[HSE06] PrLiO2 in P21/c, monoclinic (remark: 4f levels left out): calculated minimum direct energy gap = 5.28 eV
[r2SCAN+rVV10] Hg3Bi2OF10 in P1, triclinic: elastic shear modulus = 22 GPa, Young's modulus = 60 GPa
[the filling of voids (r2SCAN+rVV10)] AsP3S6 in Pc, element: H: incorporated H content x (atoms/f.u.) = 1
[r2SCAN] TaHf3KC3S2 in R3m, rhombohedral: net magnetic moment μ = 0.00 Bohr magnetons per atom
[r2SCAN] AlGa3Co8Ta4 in P4/mmm, tetragonal: incompressibility = 217 GPa
[PBEsol] zirconium silicon telluride in P4/nmm, tetragonal: elastic shear modulus = 53 GPa, Young's modulus = 127 GPa
[r2SCAN] Ni43Au14Al2 in P-3 (remark: the magnetic order is undecided): maximum local moment m_max = 0.81 μB, volume magnetization μ0M = 0.46 T, modulus of the electron spin polarization P(EF) = 66 %, ferromagnetic stabilization energy relative to the lowest competing magnetic order = 0.0 meV per magnetic atom
[HSE06] SrSi4O9 in Ama2, orthorhombic: formation enthalpy = -2.96 eV/atom